DFT (PBE) run on ScAlN2 [P-4m2, #115] finished: average electron effective mass = 0.63 m_e
DFT (PBEsol) run on alpha-iron, (110) surface, d_slab = 12.0 Å finished: net magnetization = 2.32 Bohr magnetons per atom
DFT-LDA run on Zr2TiSnN4Cl4 [Fmm2], sheet, 2 layers (remark: doubtful) finished: ionization energy = 6.83 eV
DFT (PBEsol) run on MnFeNi [I4mm, #107] (remark: doubtful) finished: E_f = 0.01 eV atom⁻¹
r²SCAN+D3(BJ)-ATM run on w-indium nitride, (10-10) surface, d_slab = 15.3 Å finished: surface energy per unit area = 1.59 J/m2
rVV10 run on BaSrTi2O6 (BST50) [Cm, #8] finished: calculated largest gap near EF = 1.945 eV, calculated electronic gap between occupied and empty levels = 1.945 eV; vs experiment: Ba0.5Sr0.5TiO3 (alloy, Pm-3m): optical gap = 3.96 eV (film)
DFT (PBEsol) run on Ta2NbC3 [Immm], (001) surface, 18.9 Å film finished: DOS within ~0.2 eV of EF = 0.373 states/eV per atom
DFT (PBEsol) run on In8AlGa3P12 [P1] finished: mass density = 4.486 g/cm^3, mean nearest-neighbour distance = 2.436 Å, lattice constant a = 8.096 Å, lattice parameter b = 8.113 Å, length of lattice vector c = 10.71 Å, average distance between Ga and its 4 nearest neighbours = 2.389 Å
DFT (PBE) run on perovskite yttrium chromite, (100) surface, d_slab = 5.6 Å (remark: not the ground state) finished: calculated electronic band gap = 0.60 eV
DFT (PBEsol) run on In2AsSb [P3m1, #156], (11-20) surface, d_slab = 8.9 Å finished: mean nearest-neighbour distance = 2.666 Å, z_max − z_min of the slab's atomic positions = 7.594 Å, shortest interatomic distance d_min = 2.600 Å
DFT (PBE) run on CsLiBr2 [P4/nmm, #129], (100) surface, d_slab = 13.1 Å finished: electron affinity χ = 1.74 eV
rev-vdW-DF2 run on Si2CGe [P1, #1], As_Ge center (site 3 of 3), 1/6 substitution finished: DOS within ~0.4 eV of EF = 0.222 states/eV per atom